r2SCAN run on Ge2SnN4 (R3m, no. 160) (remark: doubtful: it includes the strain energy of another functional's geometry) finished: ΔEf = 0.06 eV atom⁻¹
SevenNet-l3i5 (machine-learned potential) run on barium calcium hafnium oxide Ba2CaHf3O9 (Amm2, no. 38) finished: ΔEf = -3.34 eV atom⁻¹
PBEsol run on manganese cobalt nickel boride MnCoNi2B2 (Fmm2, no. 42) finished: ΔEf = -0.32 eV atom⁻¹
PET-OMAD-S (machine-learned potential) run on Ru-Pd compound RuPd3 (Pm-3m, no. 221) finished: ΔEf = 0.22 eV atom⁻¹
PBEsol run on yttrium scandium nitride YSc2N3 (I4/mmm, no. 139) finished: ΔEf = -1.93 eV atom⁻¹
LDA run on SnCN2H5I3 (Amm2, no. 38) finished: ΔEf = -0.58 eV atom⁻¹
r2SCAN+D3(BJ) run on Ga8Se5S3 (P3m1, no. 156) (remark: doubtful: it includes the strain energy of another functional's geometry) finished: ΔEf = -0.73 eV atom⁻¹
LDA run on Co-Au-In-Al compound Co2Au2In3Al3 (Pm, no. 6) (remark: doubtful: it includes the strain energy of another functional's geometry) finished: ΔEf = -0.24 eV atom⁻¹
SevenNet-0 (machine-learned potential) run on hafnium silicide Hf2Si (I4/mcm, no. 140) finished: ΔEf = -0.74 eV atom⁻¹ [observed: formation enthalpy = -190 kJ/mol (298 K)]
PET-MAD-S 1.6 (machine-learned potential) run on TaNb3AsP3 (Pmm2) finished: ΔEf = -1.00 eV atom⁻¹
PBEsol run on Mn-Pt-Ni compound Mn4Pt5Ni7 (Cmm2, no. 35) finished: ΔEf = -0.20 eV atom⁻¹
SevenNet-l3i5 (machine-learned potential) run on B8P3N5 (Cm, no. 8) (remark: doubtful: it relaxed to a cell whose proportions differ from the given one's by over 8%) finished: ΔEf = -0.47 eV atom⁻¹
PBE run on molybdenum tungsten oxide MoW2O9 (Cmmm, no. 65) finished: ΔEf = -2.04 eV atom⁻¹
PBE run on GaSc2N3 (P-3m1) finished: ΔEf = -1.26 eV atom⁻¹
WC run on hafnium zirconium oxide HfZrO4 (P2_1, no. 4) (remark: doubtful: it includes the strain energy of another functional's geometry) finished: ΔEf = -3.67 eV atom⁻¹
PBEsol run on Rb2Sn4Cl5Br5 (Cm, no. 8) finished: ΔEf = -1.41 eV atom⁻¹
r2SCAN run on Nb-Mo-Co compound NbMo3Co8 (P-4m2, no. 115) (remark: doubtful: it includes the strain energy of another functional's geometry) finished: ΔEf = 0.02 eV atom⁻¹
PBE run on tungsten ruthenium oxide WRuO4 (P-42_1m, no. 113) (remark: doubtful: it includes the strain energy of another functional's geometry) finished: ΔEf = -1.59 eV atom⁻¹
PBE run on CsCl-type PdAl finished: ΔEf = -0.86 eV atom⁻¹ [observed: PdAl (phase not stated): formation enthalpy = -180 kJ/mol]
PBE run on Al4BP5 (Cm, no. 8) finished: ΔEf = -0.47 eV atom⁻¹
PBE run on K4Ag2SbBi (Amm2, no. 38) finished: ΔEf = -0.38 eV atom⁻¹
optB88-vdW run on WMoSi4 (Cmmm) (remark: doubtful: it includes the strain energy of another functional's geometry) finished: ΔEf = -0.24 eV atom⁻¹
PBE run on AuAlC2N4 (C2/m, no. 12) (remark: doubtful) finished: ΔEf = -0.11 eV atom⁻¹
PBEsol run on TaVO5 (P21/m), sheet, 1 layer (remark: doubtful: it includes the strain energy of another functional's geometry) finished: ΔEf = -2.55 eV atom⁻¹
LDA run on ThS3 (P21/m) finished: ΔEf = -1.65 eV atom⁻¹
SevenNet-l3i5 (machine-learned potential) run on Ag2CuNiIn8 (P422) finished: ΔEf = -0.05 eV atom⁻¹
r2SCAN run on In12P6As3Bi2Sb (P1, no. 1) (remark: doubtful: it includes the strain energy of another functional's geometry) finished: ΔEf = -0.26 eV atom⁻¹
PET-MAD-S 1.6+D3(BJ) (machine-learned potential) run on indium gallium aluminum phosphide In2Ga3AlP6 (C2, no. 5) finished: ΔEf = -0.48 eV atom⁻¹
RPBE run on MgB2TiO6 (R-3) (remark: doubtful: it includes the strain energy of another functional's geometry) finished: ΔEf = -2.48 eV atom⁻¹
PBEsol run on 2H-BaMnO3 (P63/mmc) finished: ΔEf = -2.35 eV atom⁻¹
MACE-MPA-0 (machine-learned potential) run on MgGeO3 (C2/m, no. 12) finished: ΔEf = -2.30 eV atom⁻¹ [observed: MgGeO3 (phase not stated): formation enthalpy = -1208.3 kJ/mol (298 K)]
PET-OMat-S (machine-learned potential) run on Fe-Co-Ni compound Fe2CoNi (Pmma, no. 51) (remark: doubtful: it relaxed to a cell whose proportions differ from the given one's by over 8%) finished: ΔEf = -0.01 eV atom⁻¹